Computed values

When HgAu₂SiSTe₂Se (space group Cm) is calculated with DFT (r2SCAN) (remark: doubtful: the cell and its end members may not have kept one structure), the mixing enthalpy with respect to Cm Au₂HgSiSSe₃ and Cm Au₂HgSiSTe₃ is 4.122 meV atom⁻¹.